Calculated properties

Compound & Space group & Theory & Result \\
\hline
orthorhombic Rh₂RuV₃ & Cmmm & DFT (r2SCAN) & resistivity times mean free path along worst axis 17.6 ×10⁻¹⁶ Ω m² \\
PdS & P42/mmc & DFT (r2SCAN) & resistivity times mean free path along worst axis 519 ×10⁻¹⁶ Ω m² \\
monoclinic FeNbPt₃ & C2/c & DFT (r2SCAN) & resistivity times mean free path along worst axis 23.2 ×10⁻¹⁶ Ω m²; spin polarisation of current -17 % \\
hexagonal Al₃PtSi₂Zr₃ & P-62m & DFT (r2SCAN) & resistivity times mean free path along worst axis 23.3 ×10⁻¹⁶ Ω m²; spin polarisation of current -5 % \\